Calculated properties

[r²SCAN+rVV10] vacuum-separated ZrO2 (111) slab containing 5 cation planes and constructed from the non-centrosymmetric orthorhombic structure (space group Pca2_1), bulk P ∥ c, 1×2 cell, 3 × [OH⁻(ads) on the +P face, H⁺(ads) on the −P face] per 92 Å² cell (remark: not checked against measurements; includes the effect of the field from its faces' net charge): surface excess stress per side of the slab, parallel to the 7.17 Å cell axis (negative if compressive) = 4.64 N/m, excess stress per surface transverse to the 7.17 Å cell edge (positive values tensile) = 3.02 N/m, magnitude of the excess shear stress per face along the 7.17 Å cell edge = 0.08 N/m